Calculated properties

| Formula | Space group | Case | Theory | Surface energy per unit area [J/m²] | experiment |
|---|---|---|---|---|---|
| triclinic C12H12CdN12 (110) surface | No. 2 | H termination above H and N | r²SCAN+rVV10 | 0.15 | - |
| tetragonal Cu2LaGe2 (001) surface | No. 139 | half a layer of La termination above Ge | r2SCAN | 1.44 | - |
| tetragonal Ni2LaB2C (101) surface | No. 139 | half a layer of La termination above Ni | r2SCAN | 1.68 | - |
| beta-YF3-type YbF3 (001) surface | - | 2 F termination above F | r2SCAN | 0.85 | - |
| orthorhombic Cu2SrBaO4 (110) surface | No. 38 | Cu2SrBaO4 termination above Cu2SrBaO4 | r2SCAN | 0.64 | - |
| monoclinic ZrSrSi2O7 (30-2) surface | No. 14 | SrZrSiO4 termination above O | r2SCAN | 1.46 | - |
| Magnéli phase V7O13 (001) surface | - | O termination above V2O, O and O | r2SCAN | 1.26 | - |
| monoclinic In2Ba3P4 (110) surface | No. 15 | InP termination above Ba | r²SCAN+rVV10 | 0.76 | - |
| monoclinic Au2La5 (110) surface | No. 15 | La termination above Au | r2SCAN | 0.93 | - |
| orthorhombic Al4NiCe (001) surface | No. 63 | half a layer of Al termination above Al and CeNiAl | r2SCAN | 1.62 | - |
| monoclinic Sr3Si4P6 (001) surface | No. 11 | 2 P termination above Sr | r2SCAN | 0.75 | - |
| tetragonal GaZr (001) surface | No. 141 | Zr termination above Ga | r2SCAN | 1.54 | - |
| 2H-Ag (10-11) surface | - | Ag termination above Ag | r2SCAN | 0.97 | Ag (Fm-3m): mean surface energy 1.14 J/m² (crystal-vapor) |
| monoclinic Ba2GdB2O6Cl (101) surface | No. 11 | Cl termination above 2 O | r2SCAN | 0.54 | - |
| monoclinic PdSeO4 (021) surface | No. 15 | O termination above half a layer of Pd and Se | r2SCAN | 0.49 | - |
| hexagonal Ga4BaO7 (10-10) surface | No. 176 | BaGa2O4 termination above Ga4O6 | r2SCAN | 1.13 | - |